{"compound": "lithium platinum telluride LiPtTe", "space_group": "F-43m", "method": "PBEsol with the coupling to phonons", "electronic heat capacity coefficient γel [mJ/(mol K²)]": 5.52}